First-principles data

With HSE12, we obtain for the (101) face of Sc4Zn [No. 139] (12.7 Å thin film) (remark: doubtful: it includes the strain energy of another functional's geometry) a surface energy of 1.46 J/m2.
Calculations on the (311) surface of L12 TiIr3 [Pm-3m] (5.8 Å film) with PET-MAD-S 1.6 (machine-learned potential) yield a surface energy of 3.35 J/m2.
With HSEsol, we obtain for the (11-20) face of Zr3N [No. 167] (14.0 Å thin film) (remark: doubtful: it includes the strain energy of another functional's geometry) a surface energy of 2.56 J/m2.
With HSE06, we obtain for the (11-20) face of Ga2Al2BAs5 [No. 160] (3.9 Å thin film) a surface energy of 0.47 J/m2.
Calculations on the (11-20) face of LaZnPS [No. 166] (4.3 Å thin film) with HISS (remark: doubtful: it includes the strain energy of another functional's geometry) yield a surface energy of 0.51 J/m2.
Calculations on the (10-10) face of C14 Laves phase ScTc2 (13.5 Å thin film) with r2SCAN+SOC (remark: doubtful: it includes the strain energy of another functional's geometry) yield a surface energy of 2.27 J/m2.
With HISS+SOC, we obtain for the (100) face of BaAuNiSn2 [No. 129] (7.0 Å thin film) (remark: doubtful: it includes the strain energy of another functional's geometry) a surface energy of 0.77 J/m2.
With LDA, we obtain for the (110) face of Na2LiRhH6 [No. 225] (7.6 Å thin film) (remark: doubtful: it includes the strain energy of another functional's geometry) a surface energy of 0.64 J/m2.
Calculations on the (100) face of SrMgAu5 [No. 119] (14.3 Å thin film) with rev-vdW-DF2 (remark: doubtful: it includes the strain energy of another functional's geometry) yield a surface energy of 1.09 J/m2.
With LDA, we obtain for the (100) face of Ga8Al3 [No. 12] (4.3 Å thin film) (remark: doubtful: it includes the strain energy of another functional's geometry) a surface energy of 0.83 J/m2.
Calculations on the (100) face of CdVO3 [No. 62] (14.3 Å thin film) with r2SCAN+D3(BJ) yield a surface energy of 0.96 J/m2.
With HISS, we obtain for the (010) face of Cd2Hg2STe3 [No. 8] (9.0 Å thin film) (remark: doubtful: it includes the strain energy of another functional's geometry) a surface energy of 0.19 J/m2.
Calculations on the (11-20) face of DyCuSi [No. 194] (4.1 Å thin film) with PBEsol yield a surface energy of 1.60 J/m2.
Calculations on the (001) face of Fe5Ni6Ge [No. 71] (10.5 Å thin film) with PBEsol yield a surface energy of 2.87 J/m2.
Calculations on the (100) surface of Mg2Cd3Te5 [C2] (15.3 Å film) with PBEsol yield a surface energy of 0.54 J/m2.
Calculations on the (11-20) face of SrCuAs [No. 194] (4.2 Å thin film) with PBEsol yield a surface energy of 0.94 J/m2.
Calculations on the (001) surface of NbW6Mo5 [Immm] (13.4 Å film) with HSE06 (remark: doubtful: it includes the strain energy of another functional's geometry) yield a surface energy of 3.55 J/m2.
With WC, we obtain for the (10-10) face of Ti3Rh4Au [No. 166] (3.8 Å thin film) (remark: doubtful: it includes the strain energy of another functional's geometry) a surface energy of 2.35 J/m2.
With LDA, we obtain for the (10-10) face of Sc4PdNi3 [No. 166] (5.2 Å thin film) (remark: doubtful: it includes the strain energy of another functional's geometry) a surface energy of 1.85 J/m2.
Calculations on the (110) face of TiIr8 [No. 139] (23.0 Å thin film) with PBEsol yield a surface energy of 3.15 J/m2.
Calculations on the (100) face of SrFeB [No. 129] (7.4 Å thin film) with r²SCAN (remark: doubtful: it includes the strain energy of another functional's geometry) yield a surface energy of 1.41 J/m2.
With MEAM (force field), we obtain for the (001) face of Co4Ni [No. 71] (6.1 Å thin film) a surface energy of 1.92 J/m2.
Calculations on the (010) surface of Ba2ZnAl2 [Immm] (13.7 Å film) with r²SCAN (remark: doubtful: it includes the strain energy of another functional's geometry) yield a surface energy of 0.72 J/m2.
With mBEEF, we obtain for the (100) face of TaSiP [No. 129] (8.5 Å thin film) (remark: doubtful: it includes the strain energy of another functional's geometry) a surface energy of 2.03 J/m2.
With MS0, we obtain for the (11-20) face of KPrS2 [No. 166] (4.1 Å thin film) a surface energy of 0.50 J/m2.
Calculations on the (010) surface of La2NiPtO6 [P21/c] (8.5 Å film) with MACE-MPA-0 (machine-learned potential) yield a surface energy of 1.17 J/m2.
With r²SCAN, we obtain for the (11-20) face of HgGe2S2 [No. 166] (3.6 Å thin film) a surface energy of 0.32 J/m2.
Calculations on the (100) face of Cd3S2Te [No. 44] (4.3 Å thin film) with PBEsol+D3(BJ) (remark: doubtful: it includes the strain energy of another functional's geometry) yield a surface energy of 0.55 J/m2.
With HSE06, we obtain for the (110) face of YZr4Ru5 [No. 123] (6.9 Å thin film) (remark: doubtful: it includes the strain energy of another functional's geometry) a surface energy of 2.43 J/m2.
With MACE-MPA-0 (machine-learned potential), we obtain for the (110) surface of V4Fe5Al [P4/mmm] (6.0 Å film) a surface energy of 2.29 J/m2.
Calculations on the (100) face of Ta2WB2 [No. 127] (12.1 Å thin film) with r²SCAN yield a surface energy of 3.92 J/m2.
With HSE06, we obtain for the (110) face of Ca2Ni3O8 [No. 12] (10.0 Å thin film) a surface energy of 1.15 J/m2.